Hf2Si2O5N2 glass, reaction Hf-O + HBr → Hf-Br + H-O of one molecule with one Hf-O bond, at one 2.01 Å bond picked for a low transition state, with the attacked Hf bonded to 5 O and 1 N, and the leaving O to 1 Si and 2 Hf at angles of 94° and 162° to the bond, in the product; r2SCAN+rVV10 (remark: a learned potential made the glass; other bonds change too; the molecule falls apart with no barrier); q_Bader(attacked Hf): 2.58 e; atoms-in-molecules (AIM) net charge of the leaving oxygen: -1.47 e; Bader charge q of the Br from the incoming molecule: -0.61 e; Bader charge on the transferred H atom: 0.65 e